Simulation summary

[scalar-relativistic ωB97M-V] an isolated pair of neutral Zn and La atoms, lowest electronic state found, classical scattering by the repulsive part of the potential, by centre-of-mass energy (remark: not checked against measurements): MTCS at 100 eV = 4.62 Å², MTCS at 300 eV = 2.88 Å², MTCS at 1000 eV = 1.63 Å², MTCS at 3000 eV = 0.863 Å²
[scalar-relativistic PBE0] neutral B atom interacting with a neutral Zr atom in vacuum, CM-frame energies, classical scattering off the repulsive wall of the lowest electronic state found (remark: not checked against measurements): MTCS at 100 eV = 2.38 Å², MTCS at 300 eV = 1.34 Å², MTCS at 1000 eV = 0.601 Å², MTCS at 3000 eV = 0.252 Å²
[scalar-relativistic ωB97M-V] neutral Li atom interacting with a neutral Bi atom in vacuum, CM-frame energies, classical scattering off the repulsive wall of the lowest electronic state found (remark: not checked against measurements): MTCS at 100 eV = 2.49 Å², MTCS at 300 eV = 1.34 Å², MTCS at 1000 eV = 0.584 Å², MTCS at 3000 eV = 0.244 Å²
[scalar-relativistic ωB97M-V] neutral H atom interacting with a neutral Ga atom in vacuum, CM-frame energies, classical scattering off the repulsive wall of the lowest electronic state found (remark: not checked against measurements): MTCS at 100 eV = 0.807 Å², MTCS at 300 eV = 0.359 Å², MTCS at 1000 eV = 0.130 Å², MTCS at 3000 eV = 0.0403 Å²
[scalar-relativistic CCSD(T)] neutral K atom interacting with a neutral Pt atom in vacuum, CM-frame energies, classical scattering off the repulsive wall of the lowest electronic state found (remark: not checked against measurements): MTCS at 100 eV = 4.24 Å², MTCS at 300 eV = 2.69 Å², MTCS at 1000 eV = 1.50 Å², MTCS at 3000 eV = 0.783 Å²
[scalar-relativistic Hartree-Fock] neutral S atom interacting with a neutral Ba atom in vacuum, CM-frame energies, classical scattering off the repulsive wall of the lowest electronic state found (remark: not checked against measurements): MTCS at 100 eV = 4.91 Å², MTCS at 300 eV = 2.88 Å², MTCS at 1000 eV = 1.39 Å², MTCS at 3000 eV = 0.661 Å²
[scalar-relativistic LDA] neutral Pd atom interacting with a neutral Sb atom in vacuum, CM-frame energies, classical scattering off the repulsive wall of the lowest electronic state found (remark: not checked against measurements): MTCS at 100 eV = 5.27 Å², MTCS at 300 eV = 3.48 Å², MTCS at 1000 eV = 1.95 Å², MTCS at 3000 eV = 1.07 Å²
[scalar-relativistic ωB97M-V] neutral Nb atom interacting with a neutral W atom in vacuum, CM-frame energies, classical scattering off the repulsive wall of the lowest electronic state found (remark: not checked against measurements): MTCS at 100 eV = 4.64 Å², MTCS at 300 eV = 3.18 Å², MTCS at 1000 eV = 1.89 Å², MTCS at 3000 eV = 1.06 Å²
[scalar-relativistic r²SCAN] neutral Sc atom interacting with a neutral Hf atom in vacuum, CM-frame energies, classical scattering off the repulsive wall of the lowest electronic state found (remark: not checked against measurements): MTCS at 100 eV = 4.12 Å², MTCS at 300 eV = 2.59 Å², MTCS at 1000 eV = 1.44 Å², MTCS at 3000 eV = 0.762 Å²
[scalar-relativistic CCSD(T)] an isolated pair of neutral H and Os atoms, lowest electronic state found, classical scattering by the repulsive part of the potential, by centre-of-mass energy (remark: not checked against measurements; less sure, as one determinant describes the pair poorly): MTCS at 1000 eV = 0.229 Å², MTCS at 3000 eV = 0.0847 Å²
[scalar-relativistic CCSD(T)] neutral F atom interacting with a neutral La atom in vacuum, CM-frame energies, classical scattering off the repulsive wall of the lowest electronic state found (remark: not checked against measurements; the basis may hold a barely bound electron too tightly): MTCS at 3000 eV = 0.466 Å²
[scalar-relativistic PBE0] neutral Ti atom interacting with a neutral As atom in vacuum, CM-frame energies, classical scattering off the repulsive wall of the lowest electronic state found (remark: not checked against measurements): MTCS at 100 eV = 3.80 Å², MTCS at 300 eV = 2.30 Å², MTCS at 1000 eV = 1.14 Å², MTCS at 3000 eV = 0.576 Å²